Q: What does DFT-r2SCAN give for Os2CaSi2 (space group I4/mmm, no. 139) (elements: metals)?
A: The formation energy E_f of the most favorable swap defect between two different elements is 2.68 eV.

Task: estimate the r2SCAN+rVV10 result for AlHg2CuTe4 (space group I-4, no. 82).
Answer: formation enthalpy -0.3 eV/atom

Task: estimate the DFT-r2SCAN result for ZnRe6Mo2W3Hf6 (space group C2, no. 5).
Answer: magnetic moment 0.0 μB per atom

Task: estimate the DFT-r2SCAN result for the (21-31) surface of Ca3Ta4O12F2 (space group R-3m).
Answer: γ_surf 1.3 J/m²

Q: What does DFT-r2SCAN give for Mo6Ga2N9 (space group P-62m, no. 189)?
A: The density is 6.49 g cm⁻³, the decomposition energy (negative if stable) is 150 meV atom⁻¹, the cohesive energy per atom is 5.31 eV/atom and the DOS(EF) is 0.13 per eV per atom.

Task: estimate the DFT-r2SCAN result for LiMg4RhF12 (space group P21).
Answer: bulk modulus K 77 GPa

Q: What does r2SCAN+D4 give for Hf8Te7 (space group I4mm)?
A: The mean atomic volume is 27 Å^3/atom.

Task: estimate the DFT-r2SCAN result for Ti9C8 (space group R-3, no. 148).
Answer: formation enthalpy -1.0 eV/atom

Task: estimate the DFT-r2SCAN result for Zr4N5 (space group C2/m, no. 12).
Answer: magnetic moment 0.0 μB per atom

Task: estimate the DFT-HSE06 result for W3La2O12 (space group P-42_1m, no. 113).
Answer: formation enthalpy -2.7 eV/atom
In the lab, W3La2O12 (C2/c) shows a formation enthalpy of -4540 kJ/mol.

Task: estimate the DFT-r2SCAN result for HfThO4 (space group I4_1/a, no. 88).
Answer: magnetic moment 0.0 μB per atom

Task: estimate the r2SCAN+U result for Mo2Ra3O9 (space group Cm, no. 8).
Answer: mean atomic volume 16 Å^3/atom

Q: What does r2SCAN+U+rVV10 give for the (001) surface of Ni(NO3)2 (space group P-1)?
A: The γ_surf is 0.3 J/m².

Q: What does DFT-r2SCAN give for the (111) surface of TiTaIr2 (space group P4/mmm)?
A: The electron work function is 4.4 eV.

Task: estimate the DFT-r2SCAN result for Hg2Pd5Sb (space group P4/mmm, no. 123).
Answer: shear modulus μ 31 GPa and E 87 GPa

Task: estimate the r2SCAN+rVV10 result for the (01-12) facet of ZnGeF6 (space group R-3, no. 148).
Answer: ionisation potential from a semi-local functional 10.65 eV and χ (semilocal DFT) 5.14 eV